Calculated properties

At the LDA on r²SCAN+rVV10 geometries level, the 180° (010) wall between ferroelectric domains of Pca21 orthorhombic Hf0.750Zr0.250O2 (with the tetragonal pattern reversed and the polar layers in register, which is locally Pbca, one random arrangement of 168 sites) (remark: not checked against measurements) shows a mean barrier for the wall to move one step, held flat (with oxygen staying in its cation tetrahedron) of 601 mJ/m².